bare Ru(0001) surface, surface Ru atom (bonded to 9 Ru, and to O and Ru of the adsorbate; level with the adsorbate-free surface's top heavy atom) beside intact adsorbed Ru(acac)3, coverage 0.63 × 10¹⁴ cm⁻² / r2SCAN on r2SCAN+rVV10 geometries (remark: partly dissociated, with a bond stretched by over 18%) / ground-state Bader charge of Ru 0.17 e / atoms-in-molecules (AIM) charge on Ru with the core vacancy present and its charge counted -0.14 e
Pt(111)-(2×2) with 0.25 ML of O in fcc sites, Ru atom (in C10H9Ru; bonded to 10 C, and to Pt of the surface) of the adsorbed product of the step RuCp2 → C10H9Ru* + H* (RuCp2 dissociates at a C-H bond of a ring), coverage 0.94 × 10¹⁴ cm⁻² / r2SCAN on r2SCAN+rVV10 geometries (remark: the program warned about the relaxation's electronic state; the product may have lower forms) / ground-state Bader charge of Ru 0.66 e / atoms-in-molecules (AIM) charge on Ru with the core vacancy present and its charge counted 0.38 e / core-hole-induced increase in the adsorbate's Bader electron count (overestimates CT) 0.84